InAlTe2 (space group I4/mcm, tetragonal); r²SCAN+rVV10; total magnetic moment per atom 0.00 μ_B/atom
CdFe2S4 (space group I-4); r²SCAN; volume per atom 22.6 Å^3/atom
W2Fe8Si5 (space group P4_2/mnm, tetragonal); r²SCAN; maximum magnetic moment on an individual atom 2.54 μB; volume magnetization μ_0M 1.20 T; magnitude of the spin polarisation P at the Fermi energy 23 %; energy gain of the FM state over the most stable alternative spin configuration 41.5 meV per magnetic atom
BaAgAs (space group P6_3/mmc, hexagonal); AFQMC on cohesion (with the RPA's size correction); E_coh (AFQMC) 3.41 eV atom⁻¹; fraction of the cohesive energy due to electron correlation 50 %